Calculations on trigonal Ga₆As₂PSb₃ (P31m, #157) with PBE yield a heat of formation of -0.2 eV/atom.

With PET-OMAD-S (machine-learned potential), we obtain for trigonal Ge₃Si (P3m1, #156) a heat of formation of 0.0 eV/atom.

With PET-OMAD-S (machine-learned potential), we obtain for cubic Ir₃Pt (Pm-3m, #221) a heat of formation of 0.1 eV/atom.

Calculations on cubic MgCd₃O₄ (P-43m, #215) with PBEsol yield a heat of formation of -1.4 eV/atom.

Calculations on monoclinic HfSn₂N₄ (P2₁/m, #11) with PET-OMat-S (machine-learned potential) yield a heat of formation of -0.4 eV/atom.

Calculations on monoclinic Ba₂LaTaO₆ (C2/m, #12) with PBE yield a heat of formation of -3.2 eV/atom.

Calculations on orthorhombic MgAlInS₄ (Imma, #74) with RPBE yield a heat of formation of -1.0 eV/atom.

With PBE, we obtain for orthorhombic WRuO₄ (Cmmm, #65) (remark: doubtful: it includes the strain energy of another functional's geometry) a heat of formation of -1.5 eV/atom.